At the DFT-LDA level, triclinic Al5 As2 Ga1 In6 P10 (P1, no. 1) (remark: doubtful: it includes the strain energy of another functional's geometry) shows an energy of mixing from In3Ga3P5As and In3Al3P5As in the Cm structure of 0.714 meV/atom.